Computed values

Task: estimate the r2SCAN+rVV10 result for the reaction MoCl5 → MoCl4* + Cl* at a full inhibitor layer of (dimethylamino)dimethyl(3,3,3-trifluoropropyl)silane (bound by SiMe2(C2H4CF3)(NMe2) → SiC6H13NF3* + CH3*; 1.3 per nm²), less one molecule per cell, on bare W(110) (1.48 nm² cell) (remark: not checked against measurements; other bonds change too).
Answer: reaction energy to the adsorbed products, relative to the separated reactants -8.33 eV

Task: estimate the optB88-vdW//r2SCAN+rVV10 result for the reaction Ru(tmm)(CO)3 → C7H5O3Ru* + H* (by C-H scission; Ru(tmm)(CO)3 = tricarbonyl(trimethylenemethane)ruthenium) at a full inhibitor layer of p-toluidine (bound by toluidine → C7H8N* + ½ H2; 1.9 per nm²) on pristine Ru(0001) (in-plane cell area 1.57 nm²) (remark: not checked against measurements; no path to this product was searched; the inhibitors move aside, over an unknown barrier).
Answer: reaction energy to the adsorbed products, relative to the separated reactants -1.62 eV

Q: What does r2SCAN+rVV10 give for the reaction HfCp(NMe2)3 → Hf(C5H5)(NMe2)2* + NMe2* (HfCp(NMe2)3 = (cyclopentadienyl)tris(dimethylamido)hafnium) on amorphous HfO₂ with no terminating surface groups (in-plane cell area 1.19 nm²) (remark: one patch of a glass that a learned potential made)?
A: The Hf–O separation at the saddle point for the bond that forms is 2.01 Å, the N–Hf separation at the saddle point for the bond that forms is 2.13 Å, the Hf–N separation at the saddle point for the bond that breaks is 3.22 Å, the TS imaginary frequency (lower bound) is 63 1/cm and the ΔE_ZPE of the transition state with respect to the isolated reactants is 0.16 eV.

Task: estimate the transition-state theory on r2SCAN+rVV10 result for the reaction GaMe3 → C3H8Ga* + H* (by C-H scission, on the surface's metal atoms; GaMe3 = trimethylgallium) at a full inhibitor layer of aniline (bound by aniline → C6H6N* + ½ H2; 4.5 per nm²) on clean TiN (100) facet (1.78 nm² periodic slab, gas held at 10 Pa) (remark: not checked against measurements; from a constrained structure, not a true saddle; other bonds change too; with estimated vibrations).
Answer: log10 of the rate constant of the reverse reaction in s⁻¹ at 250 °C 11.5

Q: What does transition-state theory on HSE06-D3(BJ)//r2SCAN+rVV10 give for H2 adsorbed on amorphous WO3 with 4.1 OH per nm² (a model of tungsten's native oxide), carrying the product of MoO2(acac)2 → MoO2(acac)* + acac* (in-plane cell area 1.46 nm²) (remark: not checked against measurements; one patch of a glass that a learned potential made; the precursor's own reaction is doubtful)?
A: The Arrhenius activation energy of molecular desorption at 250 °C is 0.00 eV, the decadic logarithm of the molecular desorption rate constant in s⁻¹ at 150 °C is 12.6, the decadic logarithm of the molecular desorption rate constant in s⁻¹ at 250 °C is 12.6, the decadic logarithm of the molecular desorption rate constant in s⁻¹ at 350 °C is 12.6 and the decadic logarithm of the molecular desorption rate constant in s⁻¹ at 450 °C is 12.6.

Task: estimate the transition-state theory on HSE06-D3(BJ)//r2SCAN+rVV10 result for the reaction O-[C3H9Si]* + TiI4 → O-TiI3* + [C3H9Si]I at a full inhibitor layer of (dimethylamino)trimethylsilane (bound by SiMe3(NMe2) + H* → SiC3H9* + C2H7N; 2.8 per nm²) on amorphous SiO2 with 4.1 OH per nm² (1.45 nm² cell, gas at 10 Pa) (remark: not checked against measurements; one patch of a glass that a learned potential made; the slab has a lower form; with estimated vibrations).
Answer: log10 of the first-order rate constant for reaction of the adsorbed species, in s⁻¹, at 400 °C -5.2

Q: What does rev-vdW-DF2//r2SCAN+rVV10 give for the reaction [C2H3O2]* + MoCp2H2 → H* + [C2H3O2]MoH(C5H5)2 (MoCp2H2 = bis(cyclopentadienyl)dihydridomolybdenum) at a full inhibitor layer of acetic acid (bound by AcOH + NH2* → C2H3O2* + NH3; 4.3 per nm²), less one molecule per cell, on amorphous Si3N4 with 4.3 NH2 and 4.3 NH per nm² (1.16 nm² cell) (remark: not checked against measurements; a higher saddle may lie on the way; an unconfirmed saddle; its edge-sharing tetrahedra may be unusually reactive; one patch of a glass that a learned potential made; the slab has a lower form)?
A: The ΔE‡ relative to the separated reactants is 2.31 eV and the ΔE‡ (from the adsorbed state) is 3.08 eV.

Q: What does r2SCAN+rVV10 give for the reaction Ru(tmm)(CO)3 → Ru(tmm)(CO)2* + CO (Ru(tmm)(CO)3 = tricarbonyl(trimethylenemethane)ruthenium) at a full inhibitor layer of butanethiol (bound by BuSH + OH* → C4H9S* + H2O; 4.1 per nm²) on amorphous MoO₃, OH coverage 4.1 nm⁻² (native MoOx model) (in-plane cell area 1.46 nm²) (remark: not checked against measurements; one patch of a glass that a learned potential made)?
A: The reaction energy to the adsorbed products, relative to the separated reactants is 1.20 eV.

Q: What does r2SCAN+rVV10 give for the reaction Ru(tmm)(CO)3 → Ru(tmm)(CO)2* + CO* (Ru(tmm)(CO)3 = tricarbonyl(trimethylenemethane)ruthenium) at a full inhibitor layer of (dimethylamino)trimethylsilane (bound by SiMe3(NMe2) → SiC5H14N* + ½ H2; 2.0 per nm²), less one molecule per cell, on bare Cu(100) (1.01 nm² cell)?
A: The Ru–C distance between the reacting atoms in the transition state is 2.53 Å and the C–Cu distance between the reacting atoms in the transition state is 1.90 Å.

Task: estimate the transition-state theory on optB88-vdW//r2SCAN+rVV10 result for the reaction O-H* + WCl5 → O-WCl4* + HCl at a full inhibitor layer of acetylacetone (enol) (bound by Hacac + OH* → C5H7O2* + H2O; 3.6 per nm²), less one molecule per cell, on amorphous Al2O3 with 7.2 OH per nm² (1.11 nm² cell, gas at 10 Pa) (remark: not checked against measurements; a product has no bond to the surface, and might desorb; a surface atom is drawn up, over an unknown barrier; from a constrained structure, not a true saddle; one patch of a glass that a learned potential made; the slab has a lower form; the top may be a constrained point on the way into the layer; with estimated vibrations).
Answer: log10(r_net / s⁻¹) per site at 250 °C, competing reactions neglected 4.1, log10(r_net / s⁻¹) per site at 400 °C, competing reactions neglected 3.9 and log10(r_net / s⁻¹) per site at 550 °C, competing reactions neglected 3.3